[MACE-MPA-0 (machine-learned potential)] rhombohedral MgMn2HfO6 (R3) (remark: without LO-TO splitting): top zone-centre optical mode = 595 1/cm
[SevenNet-l3i5+D3(BJ) (machine-learned potential)] rhombohedral In6GaSb7 (R3) (remark: without LO-TO splitting): top zone-centre optical mode = 193 1/cm